| formula | space group | method | lowest zone-centre optic mode frequency (negative when imaginary) [cm⁻¹] | mean clamped-ion dielectric constant | mean long-wavelength refractive index |
|---|---|---|---|---|---|
| Sn2HfSiO8 | Cmmm, orthorhombic | GGA-PBEsol | 72.81 | 4.398 | 2.097 |